{"compound": "HfSi5N8", "space_group": "I-4", "method": "PET-OMat-S (machine-learned potential)", "elastic modulus C44 [GPa]": 133.2, "Poisson's ratio ν_H in the Hill approximation": 0.370}
{"compound": "Y2Mn2O7", "space_group": "Fd-3m", "method": "PBE+U", "highest spin magnetic moment among all atomic sites [μ_B]": 3.200}